Formula & Symmetry & Case & Method & Remark & Result & experiment \\
\hline
Nb$_{2}$B$_{3}$ & Cmcm & - & r2SCAN & - & density of states within about 0.4 eV of the Fermi level 0.275 states/eV per atom & - \\
(1 0 0)-oriented Mn$_{5}$Al surface & Cmmm & 7.8 Å thick film & PBEsol & doubtful & net magnetic moment 0.50 μB per atom & - \\
CaSbO4 & P-1 & (110) surface, 11.4 Å film & HSEsol & - & ionization potential 7.39 eV & - \\
Cu2MnSiS4 & I-42m & Al substituting for Si, 1 in 5 & vdW-DF2 & - & theoretical widest gap near the Fermi level 0.344 eV; theoretical gap between filled and empty levels 0.000 eV & - \\
SnGe3 & Cmcm & - & r2SCAN & - & formation energy 0.04 eV per atom & - \\
delafossite YCuO$_{2}$ & R-3m & La at the Y position, 1 out of 7 & PBEsol+U & - & theoretical widest gap near the Fermi level 2.953 eV; theoretical gap between filled and empty levels 2.953 eV & undoped YCuO2 (phase not stated): optical gap 3.5 eV \\
AlB2-type zirconium boride & - & Ga at the Zr position, 1 out of 8 & LDA & - & density of states within about 0.4 eV of the Fermi level 0.104 states/eV per atom & - \\
CdSbI & P2$_{1}$/m & - & HSE06+D3(BJ) & - & theoretical smallest direct gap 0.674 eV & - \\
CaPtPdAl$_{2}$ & P4/nmm & - & r2SCAN & - & lattice constant a 4.335 Å; lattice constant c 9.982 Å & - \\
BeO & Pm-3n & neutral O vacancy, 48-atom cell & HSE12 & - & theoretical widest gap near the Fermi level 4.917 eV; theoretical gap between filled and empty levels 4.917 eV & undoped BeO (P63mc): band gap 10.6 eV \\
Rb$_{2}$Na$_{2}$ThO$_{4}$ & C2/m & Ba at the Na position, 1 out of 6 & LDA & doubtful: it includes the strain energy of another functional's geometry & substitution energy -0.51 eV & - \\
(1 1 0)-oriented LuZn$_{2}$ surface & Imma & 5.5 Å thick film & PET-OMAD-S (machine-learned potential) & - & surface energy 1.43 J/m² & - \\
SrCaCr$_{2}$O$_{8}$ & I-4m2 & neutral Cr vacancy defect (site 2 of 2), 36-atom cell, μ$_{i}$ = μ$_{i}$(pure element) & r2SCAN & - & formation energy 15.31 eV & - \\
VSnGe & P3212 & - & PBEsol+SOC & - & net magnetic moment 0.10 μB per atom & - \\
(0 1 0)-oriented PbSn$_{2}$Te$_{3}$ surface & Immm & 15.9 Å thick film & PBEsol & - & electron affinity 3.87 eV & - \\
(0 0 1)-oriented FeNiSe$_{4}$ surface & P2$_{1}$/c & 11.5 Å thick film & MACE-MPA-0 (machine-learned potential) & - & surface energy 0.44 J/m² & - \\